Simulation summary

With DFT-PBEsol, we obtain for ZrMg₂ (P-3m1, #164) a bulk modulus of 50 GPa.